Calculated properties

## C-type Y<sub>2</sub>O<sub>3</sub>, O self-interstitial next to Hf replacing Y, charge -1, on the Y site with 6 O at 2.25 to 2.33 Å, atom: Y with 7 O at 2.24 to 2.46 Å, 2.3 Å from the defect
HSE06 ΔSCF on r2SCAN geometries results
remark: such values missed their lab check, which had only other elements
core-level Y 3d binding-energy shift (relative to the same site in the perfect crystal): -0.36 eV
core-level Y 3d binding-energy shift (relative to the mean over Y's sites in the perfect crystal): -0.39 eV